RPBE run on a Ge dangling bond (backed by two Si and one Ge) near the interface of SiO2 on relaxed Si0.25Ge0.75(001), 0.9 Å into the Si0.25Ge0.75 from interface 1, total charge 0, reaction: Ge• + H2 → Ge-H + H (remark: one path at one site in one model; the released atom ends up bonded, not free; the same calculation in HSE06 missed its lab check) finished: energy barrier from the initial state to the transition state = 0.66 eV
r2SCAN+rVV10 run on host Zn-O bond close to the interface of an amorphous HfO2 film on amorphous InGaZnO4, 0.4 Å into the amorphous HfO2 from interface 1, total charge 0, reaction: Zn-O + H2 → Zn-H + H-O (remark: one path at one site in one model; the reactants have a lower arrangement; not checked against measurements) finished: energy barrier from the initial state to the transition state = 0.76 eV
HISS run on regular Al-O bond near the interface of Al2O3 on As-terminated In0.5Ga0.5As(001), 1.0 Å into the amorphous Al2O3 from interface 1, the upper As-terminated (001) face of In0.5Ga0.5As against Al2O3, total charge 0, reaction: Al-O + HF → Al-F + H-O (remark: one path at one site in one model; the bonds that change differ from those named; not checked against measurements) finished: energy barrier from the initial state to the transition state = 1.16 eV, activation energy for the reverse reaction, E_a,r = 0.85 eV, ΔE = E_final − E_initial = 0.31 eV
r2SCAN meta-GGA run on O vacancy near the interface of monoclinic-phase HfO2(001) on an amorphous SiO2 layer, 2.2 Å into the amorphous SiO2 from interface 1, total charge 0, reaction: among the atoms of Si-Si + HF, a step that breaks Hf-F, O-Si, Si-F, Si-O and Si-H and forms Si-H and Si-F (remark: one path at one site in one model; a more direct path may be much lower; not checked against measurements) finished: energy barrier from the initial state to the transition state = 2.20 eV, activation energy for the reverse reaction, E_a,r = 0.41 eV